| compound | system | functional | remark | result |
|---|---|---|---|---|
| Ru(0001) surface covered by a quarter monolayer of oxygen on hcp sites in a (2×2) pattern | reaction Hf(MeCp)2Me(OMe) → Hf(MeCp)2(OMe)* + Me* (Hf(MeCp)2Me(OMe) = methoxo(methyl)bis(methylcyclopentadienyl)hafnium), 10 Pa gas pressure, 1.01 nm² cell | transition-state theory on optB88-vdW//r2SCAN+rVV10 | r2SCAN+rVV10 missed its lab check on sticking probabilities; a lower path may exist; crowded by its periodic images | Arrhenius activation energy for reaction from the adsorbed state (250 °C) 0.14 eV; log10 of the rate constant from the adsorbed state in s⁻¹ at 250 °C 12.1; base-10 logarithm of the reverse rate coefficient in s⁻¹ at 250 °C 0.1; log10 of the site-normalized forward reaction rate in s⁻¹ at 250 °C, treating the reaction as irreversible 4.1 |
| bare cubic TaN(100), distorted | MoO2Cl2 adsorbed on a full inhibitor layer of bis(dimethylamino)dimethylsilane (bound by SiMe2(NMe2)2 → SiC4H12N* + C2H6N*; 1.3 per nm²), 1.54 nm² cell | r2SCAN+rVV10 | its electronic state is in doubt; the ideal slab's distortion is peculiar to this cell | closest O···Ta contact, O of the molecule to Ta of the surface 1.92 Å; closest Mo···N contact, Mo of the molecule to N of the surface 1.90 Å; precursor Mo height above the top non-hydrogen atom of the undisturbed layer -1.4 Å; net QTAIM (Bader) charge of the adsorbed species -1.64 e |
| clean copper (111) surface | reaction [C6H6N]* + SiH(NMe2)3 → NMe2* + [C6H6N]SiH(NMe2)2 (SiH(NMe2)3 = tris(dimethylamino)silane) at a full inhibitor layer of aniline (bound by aniline → C6H6N* + ½ H2; 5.4 per nm²), less one molecule per cell,, 10 Pa gas pressure, 1.48 nm² cell | transition-state theory on r2SCAN+rVV10 | not checked against measurements; a lower path may exist; a surface atom is drawn up, over an unknown barrier; an inhibitor lifts off the surface, over an unknown barrier; from a constrained structure, not a true saddle; the final products' energy is unknown; with estimated vibrations | base-10 logarithm of the per-site net rate in s⁻¹ at 150 °C, assuming no competing reactions -49.3; base-10 logarithm of the per-site net rate in s⁻¹ at 250 °C, assuming no competing reactions -40.3; base-10 logarithm of the per-site net rate in s⁻¹ at 350 °C, assuming no competing reactions -34.2 |
| amorphous SiO2 with 4.1 OH/nm² | reaction O-H* + AlHMe2 → O-AlHMe* + CH4 (AlHMe2 = hydridodimethylaluminium) at a full inhibitor layer of (dimethylamino)trimethylsilane (bound by SiMe3(NMe2) + H* → SiC3H9* + C2H7N; 2.8 per nm²), less one molecule per cell,, 10 Pa gas pressure, 1.45 nm² cell | transition-state theory on r2SCAN+rVV10 | not checked against measurements; one patch of a glass that a learned potential made; the slab has a lower form; with estimated vibrations | base-10 logarithm of the per-site net rate in s⁻¹ at 150 °C, assuming no competing reactions 2.5; base-10 logarithm of the per-site net rate in s⁻¹ at 250 °C, assuming no competing reactions 1.7; base-10 logarithm of the per-site net rate in s⁻¹ at 350 °C, assuming no competing reactions 1.2 |
| clean tungsten (110) surface | reaction CHO2* + H2O → HCOOH + OH* at a full inhibitor layer of HCOOH (bound by HCOOH → CHO2* + ½ H2; 7.4 per nm²), 10 Pa gas pressure, 1.48 nm² cell | transition-state theory on optB88-vdW//r2SCAN+rVV10 | r2SCAN+rVV10 missed its lab check on layers' densities and losses | Arrhenius activation energy for reaction from the adsorbed state (250 °C) 0.68 eV; log10 of the rate constant from the adsorbed state in s⁻¹ at 250 °C 5.9; base-10 logarithm of the reverse rate coefficient in s⁻¹ at 250 °C 11.7; Ea for desorption of the gaseous product (Arrhenius, 250 °C) 1.13 eV; lg(k_des/s⁻¹) for gaseous product desorption, T = 250 °C 7.2; log10 of the fraction of impinging molecules that react at 250 °C -9.7 |
| TiN(111), with a full layer of O in the places of the next N, and H on one O in three | reaction O-H* + Mo(NtBu)2(NMe2)2 → O-Mo(NtBu)2(NMe2)* + HNMe2 (with further changes of bonds; Mo(NtBu)2(NMe2)2 = bis(tert-butylimido)bis(dimethylamido)molybdenum), 1.62 nm² cell, gas at 10 Pa | transition-state theory on optB88-vdW//r2SCAN+rVV10 | r2SCAN+rVV10 missed its lab check on sticking probabilities; a structure isn't fully relaxed; an upper limit; no saddle was found; other bonds change too | base-10 logarithm of the per-site net rate in s⁻¹ at 150 °C, assuming no competing reactions 4.2; base-10 logarithm of the per-site net rate in s⁻¹ at 250 °C, assuming no competing reactions 4.1; base-10 logarithm of the per-site net rate in s⁻¹ at 350 °C, assuming no competing reactions 4.1; base-10 logarithm of the per-site net rate in s⁻¹ at 450 °C, assuming no competing reactions 4.0 |
| amorphous HfO2 with 6.7 OH per nm² | reaction O-H* + HfCl4 → O-HfCl3* + HCl at a full inhibitor layer of CF3C2H4SH (bound by CF3C2H4SH + OH* → C3H4SF3* + H2O; 3.3 per nm²), less one molecule per cell,, 1.19 nm² cell, gas at 10 Pa | transition-state theory on r2SCAN+rVV10 | not checked against measurements; one patch of a glass that a learned potential made; with estimated vibrations | lg(k_des/s⁻¹) for gaseous product desorption, T = 250 °C 11.9; log10 of the fraction of impinging molecules that react at 250 °C 0.0 |
| amorphous Si3N4 with 4.3 NH2 and 4.3 NH per 100 Å² of surface | reaction N-H* + Hf(NMe2)4 → N-Hf(NMe2)3* + HNMe2 (Hf(NMe2)4 = tetrakis(dimethylamido)hafnium) at a full inhibitor layer of octylphosphonic acid (bound by OctPO3H2 + NH2* → PC8H18O3* + NH3; 4.3 per nm²), less one molecule per cell,, 10 Pa gas pressure, 1.16 nm² cell | transition-state theory on r2SCAN+rVV10 | not checked against measurements; from a constrained structure, not a true saddle; its edge-sharing tetrahedra may be unusually reactive; one patch of a glass that a learned potential made; the reference layer relaxed to a lower form; the slab has a lower form; with estimated vibrations | log₁₀ of the Arrhenius prefactor for the surface reaction starting from the adsorbed state, in s⁻¹, at 250 °C 8.6; log10 of the rate constant from the adsorbed state in s⁻¹ at 250 °C -39.8 |
| amorphous Al2O3 with 7.2 OH/nm² | reaction Mo(CO)6 → Mo(CO)5* + CO at a full inhibitor layer of trimethoxy(phenyl)silane (bound by SiPh(OMe)3 + H* → SiC8H11O2* + CH4O; 1.8 per nm²), less one molecule per cell,, 1.11 nm² of surface per supercell | r2SCAN+rVV10 | one patch of a glass that a learned potential made; the slab has a lower form | Mo–O distance between the reacting atoms in the transition state 2.63 Å; Mo–C distance between the reacting atoms in the transition state 2.75 Å |
| clean rhodium (111) surface | reaction [C5H14NSi]* + Ru(EtCp)2 → EtCp* + [C5H14NSi]Ru(EtCp)* (Ru(EtCp)2 = bis(ethylcyclopentadienyl)ruthenium) at a full inhibitor layer of (dimethylamino)trimethylsilane (bound by SiMe3(NMe2) → SiC5H14N* + ½ H2; 2.0 per nm²), 0.99 nm² of surface per supercell | r2SCAN+rVV10 | not checked against measurements; from a constrained structure, not a true saddle; r2SCAN+rVV10's magnetism here may be an artefact | apparent activation energy relative to the separated reactants 5.07 eV |
| amorphous Ta2O5 with 4.7 OH per nm², carrying the product of O-H* + Ru(EtCp)(NC4H4) → O-Ru(EtCp)* + pyrrole | H2 adsorbed, 1.27 nm² cell, gas at 10 Pa | transition-state theory on ωB97M-V//r2SCAN+rVV10 | not checked against measurements; one patch of a glass that a learned potential made; the slab has a lower form | lg θeq for molecular adsorption at 250 °C, with no reactions considered -6.8 |
| (0001)-oriented wurtzite ZnO with a hydroxyl-terminated surface carrying 5.6 bridged OH groups/nm² | reaction MoO2Cl2 → MoO2Cl* + Cl* at a full inhibitor layer of aniline (bound by aniline + OH* → C6H6N* + H2O; 4.9 per nm²), 1.44 nm² of surface per supercell | rev-vdW-DF2//r2SCAN+rVV10 | not checked against measurements; a surface atom is drawn up, over an unknown barrier; the polar slab has an unscreened field | energy change of reaction from isolated reactants to adsorbed products 0.68 eV |
| bare Pt(111) | reaction [C4H7O]* + Hf(NMe2)4 → NMe2* + [C4H7O]Hf(NMe2)3* (Hf(NMe2)4 = tetrakis(dimethylamido)hafnium) at a full inhibitor layer of butanal (bound by butanal → C4H7O* + ½ H2; 5.4 per nm²), less one molecule per cell,, 1.67 nm² cell, gas at 10 Pa | transition-state theory on r2SCAN+rVV10 | not checked against measurements; from a constrained structure, not a true saddle; the product can fall back, so it assumes a further step that takes 1 s; the reference layer relaxed to a lower form; with estimated vibrations | base-10 logarithm of the per-site net rate in s⁻¹ at 150 °C, assuming no competing reactions -18.0; base-10 logarithm of the per-site net rate in s⁻¹ at 250 °C, assuming no competing reactions -18.1; base-10 logarithm of the per-site net rate in s⁻¹ at 350 °C, assuming no competing reactions -18.1 |